F-terminated m-ZrO₂(1̄11) (18.0 F nm⁻²), reaction Zr(OCH3)3* + F* + Si(CH3)3(OCH3)(g) → Zr(OCH3)4* + SiF(CH3)3(g) at a top Zr atom (originally bonded to 6 F; already out on the surface, 6.4 Å from its lattice site), rebuilt surface geometry, in-plane cell area 1.33 nm² | rev-vdW-DF2//r²SCAN+rVV10 (remark: not checked against measurements; includes a rearrangement of the surface; the surface has many rebuilt forms, and lower ones may exist; the surface is metastable, as it has a lower form) | reaction energy of the ligand's uptake -0.50 eV
(011̄2) GaF₃ at the fivefold site, reaction Ga* + F* + Hacnac(g) → Ga(acnac)* + HF(g) (acnac = 4-iminopent-2-en-2-olate) at a top Ga atom (originally bonded to 5 F), 2.01 nm² supercell | HSE06-D3(BJ)//r²SCAN+rVV10 (remark: not checked against measurements) | reaction energy of the ligand's uptake -1.25 eV
bare amorphous Al2O3, reaction Al(OCH3)* + CH3OH(g) → Al(OCH3)2* + H* (on O) at a top Al atom (originally bonded to 3 O), 1.11 nm² cell | RPBE//r²SCAN+rVV10 (remark: not checked against measurements; one patch of a glass that a learned potential made) | reaction energy of the ligand's uptake -1.47 eV
ZrF₄(100) in the β phase, reaction Zr(OH)2* + F* + H2O(g) → Zr(OH)3* + HF(g) at a top Zr atom (originally bonded to 6 F), 1.54 nm² supercell | rev-vdW-DF2//r²SCAN+rVV10 (remark: not checked against measurements) | reaction energy of the ligand's uptake 0.38 eV
amorphous ZrF₄, reaction Zr(CO)* + CO(g) → Zr(CO)2* at a top Zr atom (originally bonded to 6 F), 1.39 nm² supercell | HSE06-D3(BJ)//r²SCAN+rVV10 (remark: not checked against measurements; one site of one small amorphous model) | reaction energy of the ligand's uptake -0.33 eV
fluorinated (110)-oriented rutile SnO₂ with a surface fluorine concentration of 9.3 atoms nm⁻², reaction Sn(OCH3)3* + F* + Si(CH3)3(OCH3)(g) → Sn(OCH3)4* + SiF(CH3)3(g) at a top Sn atom (originally bonded to 5 O and 1 F), 1.29 nm² supercell | r²SCAN+rVV10 (remark: not checked against measurements; a state may be metastable; sensitive to the slab's thickness) | reaction energy of the ligand's uptake -0.33 eV
α-AlF3(01-12) at its sixfold site, reaction Al* + F* + Htfac(g) → Al(tfac)* + HF(g) (tfac = trifluoroacetylacetonate) at a top Al atom (originally bonded to 6 F), 1.92 nm² cell | rev-vdW-DF2//r²SCAN+rVV10 (remark: not checked against measurements) | reaction energy of the ligand's uptake -1.11 eV